DFT results

Q: What does PBEsol ΔSCF on r2SCAN+rVV10 geometries give for a surface Si atom (bonded to 3 Si, and to Zr of the adsorbate; level with the adsorbate-free surface's top heavy atom) beside the adsorbed product of the step Si-H* + ZrCl4 → Si-ZrCl3* + HCl on Si(100)-(2×1), with one H on each dimer atom (coverage 0.85 per nm²) (remark: its lab check passed, but had no case like this; the product may have lower forms)?
A: The Si 2p3/2 XPS binding energy referred to the vacuum level of the surface before adsorption and calibrated to a single measured peak is 103.80 eV and the silicon 2p3/2 core-electron binding energy shift (ΔCEBE) from the same level in the substrate is -0.20 eV.

Task: estimate the r2SCAN ΔSCF on r2SCAN+rVV10 geometries result for a surface Si atom (bonded to 3 N, and to O of the adsorbate; 0.2 Å below the adsorbate-free surface's top heavy atom) beside intact adsorbed CO on clean β-Si₃N₄(0001) slab (coverage 0.67 per nm²) (remark: its lab check passed, but had no case like this; the surface is metastable, as it has a lower form).
Answer: Si 2p3/2 XPS binding energy referred to the vacuum level of the surface before adsorption and calibrated to a single measured peak 108.61 eV, silicon 2p3/2 core-electron binding energy shift (ΔCEBE) from the same level in the substrate 1.80 eV, initial-state part of BE(Si 2p3/2) − BE(substrate Si 2p3/2) 1.86 eV and ΔBE_final(Si 2p3/2) vs. substrate peak -0.06 eV

Q: What does PBEsol ΔSCF on r2SCAN+rVV10 geometries give for a surface Si atom (bonded to 3 Co, and to C of the adsorbate; 0.2 Å above the adsorbate-free surface's top heavy atom) beside intact adsorbed CF on CoSi₂(111) (bare, Si-Co-Si termination) (coverage 0.91 per nm²) (remark: its lab check passed, but had no case like this; at best metastable, as a reacted form is lower; a bond of the surface opens)?
A: The Si 2p3/2 BE (vs. EF, one-point calibration to experiment) is 99.33 eV and the silicon 2p3/2 core-electron binding energy shift (ΔCEBE) from the same level in the substrate is -0.25 eV.

Q: What does RPBE ΔSCF on r2SCAN+rVV10 geometries give for a Si atom (in C3H9Si; bonded to 3 C, and to 2 Cu of the surface) of the adsorbed product of the step SiMe3(NMe2) → SiMe3* + NMe2* on clean Cu(111) (coverage 1.14 per nm²) (remark: its lab check passed, but had no case like this; the product may have lower forms)?
A: The Si 2p3/2 BE (vs. EF, one-point calibration to experiment) is 99.59 eV.

Task: estimate the r2SCAN ΔSCF on r2SCAN+rVV10 geometries result for a surface Si atom (bonded to 4 O, and to O of the adsorbate; 1.5 Å below the adsorbate-free surface's top heavy atom) beside intact adsorbed BuOH on dried amorphous SiO2, with strained, exposed Si and 1.4 free OH per nm² (coverage 0.69 per nm²) (remark: its lab check passed, but had no case like this; one small patch, and a learned potential made the glass; the surface is metastable, as it has a lower form).
Answer: Si 2p3/2 XPS binding energy referred to the vacuum level of the surface before adsorption and calibrated to a single measured peak 109.51 eV, silicon 2p3/2 core-electron binding energy shift (ΔCEBE) from the same level in the substrate 0.70 eV, initial-state part of BE(Si 2p3/2) − BE(substrate Si 2p3/2) 0.89 eV and ΔBE_final(Si 2p3/2) vs. substrate peak -0.19 eV

Task: estimate the r2SCAN ΔSCF on r2SCAN+rVV10 geometries result for a Si atom (in H5NSi3; bonded to H and N, and to 3 Co of the surface) of reacted trisilylamine (split into H8NSi3 (on Co) and H (on Co)) on bare Co(0001) (coverage 1.19 per nm²) (remark: its lab check passed, but had no case like this; other products may be lower).
Answer: Si 2p3/2 BE (vs. EF, one-point calibration to experiment) 100.40 eV

Task: estimate the r2SCAN ΔSCF on r2SCAN+rVV10 geometries result for a Si atom (in C5H16NSi2; bonded to N and 2 C, and to 2 W of the surface) of reacted SiMe3(NHSiMe3) (split into C5H16NSi2 (on W) and CH3 (on W)) on clean W(110) (coverage 0.88 per nm²) (remark: its lab check passed, but had no case like this; other products may be lower).
Answer: Si 2p3/2 BE (vs. EF, one-point calibration to experiment) 100.26 eV

Task: estimate the PBEsol ΔSCF on r2SCAN+rVV10 geometries result for a surface Si atom (bonded to 4 Ni and Si, and to C of the adsorbate; 0.2 Å above the adsorbate-free surface's top heavy atom) beside reacted AlMeCl2 (split into AlCl2 (on Ni and Si) and CH3 (on Si)) on pristine (010) facet of Pnma NiSi (smallest lattice constant b) (coverage 0.89 per nm²) (remark: its lab check passed, but had no case like this; the thin slab distorts; the surface is metastable, as it has a lower form; other products may be lower).
Answer: Si 2p3/2 BE (vs. EF, one-point calibration to experiment) 99.37 eV and silicon 2p3/2 core-electron binding energy shift (ΔCEBE) from the same level in the substrate -0.40 eV